Simulation summary

compound; space group; functional; E_ads(N) from RPBE [eV]
MnCo2Ga4(0001); #166; RPBE; 1.04
FeCoP(2 1 0); #62; RPBE; -0.03